Crystal; Symmetry; Case; Method; Result
HfZrInAl; P4mm; neutral In-on-Al antisite, 32-atom cell; DFT-PBEsol; density of electronic states g(E) within roughly 0.4 eV on either side of the Fermi level 0.660 states/eV per atom
Zr4GaSb; P4/mcc; Zn substituting for Ga, 1 in 4; DFT-r2SCAN; ΔE_sub 1.13 eV